According to r2SCAN+rVV10//rev-vdW-DF2, NbCl2(a) + H(a) → NbCl(a) + HCl(a) on NbSi2(10-12) (Si-terminated) (remark: the same calculation in rev-vdW-DF2 missed its lab check; the surface itself rearranges) has an activation energy relative to the separately adsorbed reactants of 1.66 eV.
According to rev-vdW-DF2, *WOF4 + *Si → *WOF3 + *SiF on W(110) (remark: this method missed its lab check) has an activation energy relative to the separately adsorbed reactants of 0.42 eV.
According to r2SCAN+rVV10//rev-vdW-DF2, c-[CCH2CH2CCHCH2CH2CH]* + O* → c-[CCCH2CH2CCHCH2CH2]* + OH* on Ir(211) (remark: the same calculation in rev-vdW-DF2 missed its lab check; a much lower path may exist) has an activation energy relative to the separately adsorbed reactants of 1.72 eV.
According to RPBE//rev-vdW-DF2, the reaction HCl* + O* → OH* + Cl* on Si-terminated hexagonal MoSi2(10-11) has an activation energy relative to the separately adsorbed reactants of 0.44 eV.
At the RPBE//rev-vdW-DF2 level, the TiCl4 + AlH3 → AlH3Cl + TiCl3 reaction with all species adsorbed on Al-terminated Al3Ti(110) shows an activation energy relative to the separately adsorbed reactants of 0.67 eV.
According to optB88-vdW//rev-vdW-DF2, the Al(C2H5)3 + RuCl4 → Al(C2H5)3Cl + RuCl3 reaction with all species adsorbed on Al-terminated RuAl(100) (remark: the same calculation in rev-vdW-DF2 missed its lab check; close to its periodic image, so may depend on the cell's size; only an estimate, as no saddle converged) has an activation energy relative to the separately adsorbed reactants of 0.31 eV.
According to RPBE//rev-vdW-DF2, the reaction Ru(CH2CHCHCH2)(PhEt)* + O* → Ru(CH2CHCHCH2)* + cyclo[C(CH2CH3)CH(O)CHCHCHCH]* on Ru(10-11) (PhEt: ethylbenzene) (remark: a lower path, on which other bonds change too, may exist; further bonds break past the saddle) has an activation energy relative to the separately adsorbed reactants of 2.97 eV.
At the RPBE//rev-vdW-DF2 level, the reaction CHCHCHCHCHCHCCH* + O* → CHCHCHCHCHCHCC* + OH* on Cu(111) (remark: close to its periodic image, so may depend on the cell's size) shows an activation energy relative to the separately adsorbed reactants of 0.73 eV.
According to RPBE//rev-vdW-DF2, the reaction CH3NC(CH3)NCH2* + O* → CH3NC(CH3)NCH* + OH* on Rh(111) has an activation energy relative to the separately adsorbed reactants of 1.39 eV.
According to r2SCAN+rVV10//rev-vdW-DF2, the reaction TiCp2* + H* → Ti(Cp)* + CpH* on N/Ti-terminated TiN(100) (remark: the same calculation in rev-vdW-DF2 missed its lab check; the saddle is only one stage's, and another may be higher; DFT didn't follow the whole path) has an activation energy relative to the separately adsorbed reactants of 1.20 eV.
According to rev-vdW-DF2, the reaction TiI4* + Si* → TiI3* + SiI* on Si-terminated C54-TiSi2(111) (remark: this method missed its lab check; the surface itself rearranges) has an activation energy relative to the separately adsorbed reactants of 0.11 eV.
According to rev-vdW-DF2, the surface reaction WOCl4_ads + H_ads → WOCl3_ads + HCl_ads on Si-terminated tetragonal WSi2(112) (remark: this method missed its lab check; the saddle is only one stage's, and another may be higher; a lower path, on which other bonds change too, may exist; the barrier may be far too high, as the path may not begin at the reactant's lowest pose; DFT didn't follow the whole path) has an activation energy relative to the separately adsorbed reactants of 2.00 eV.
According to RPBE//rev-vdW-DF2, the elementary step Ti(C2H5)(CH3)Cl2* + H* ⟶ Ti(CH3)Cl2* + C2H6* on Al-terminated γ-phase TiAl(110) (remark: a much lower path may exist) has an activation energy relative to the separately adsorbed reactants of 1.17 eV.
According to RPBE//rev-vdW-DF2, the reaction MoOCl3* + AlH3* → AlH3Cl* + MoOCl2* on Mo(110) (remark: only an estimate, as no saddle converged; further bonds break past the saddle) has an activation energy relative to the separately adsorbed reactants of 1.09 eV.
At the optB88-vdW//rev-vdW-DF2 level, the reaction Al(CH3)3I* + Cu* → Al(CH3)2I* + Cu(CH3)* on Al-terminated θ-CuAl2(001) (remark: the same calculation in rev-vdW-DF2 missed its lab check; the surface itself rearranges; only an estimate, as no saddle converged) shows an activation energy relative to the separately adsorbed reactants of 0.97 eV.
At the optB88-vdW//rev-vdW-DF2 level, the step in which adsorbed Al(CH3)2 and adsorbed IrCl(CO)3 react to give adsorbed Al(CH3)2Cl and adsorbed Ir(CO)3 on Al/Ir-terminated IrAl(110) (remark: the same calculation in rev-vdW-DF2 missed its lab check) shows an activation energy relative to the separately adsorbed reactants of 0.16 eV.
At the RPBE//rev-vdW-DF2 level, the surface reaction Mo(NH)I3(ads) + H(ads) → Mo(NH)I2(ads) + HI(ads) on Mo/N-terminated β-Mo2N(001) (remark: the program warned about an electronic state; close to its periodic image, so may depend on the cell's size; only an estimate, as no saddle converged) shows an activation energy relative to the separately adsorbed reactants of 2.42 eV.
At the rev-vdW-DF2 level, *CNC(CH3)NC + *O → *CNC(CH2)NC + *OH on Co(0001) (remark: this method missed its lab check) shows an activation energy relative to the separately adsorbed reactants of 1.32 eV.
At the RPBE//rev-vdW-DF2 level, the reaction NiCl2* + H* → NiCl* + HCl* on Ni/Si-terminated NiSi(111) (remark: the saddle is only one stage's, and another may be higher; a lower minimum lies just before the saddle; DFT didn't follow the whole path) shows an activation energy relative to the separately adsorbed reactants of 1.08 eV.
According to rev-vdW-DF2, the surface step RuO(OH)* + H* ⟶ RuO* + H2O* on RuSi(110) with the CsCl structure and mixed Ru/Si termination (remark: this method missed its lab check; the saddle is only one stage's, and another may be higher; the barrier may be too low, as DFT didn't follow the whole path; DFT didn't follow the whole path) has an activation energy relative to the separately adsorbed reactants of 1.21 eV.
At the rev-vdW-DF2 level, the reaction NH3* + F* → NH2* + HF* on the Al/Rh-terminated RhAl(110) surface (remark: this method missed its lab check; a lower minimum lies just before the saddle) shows an activation energy relative to the separately adsorbed reactants of 1.06 eV.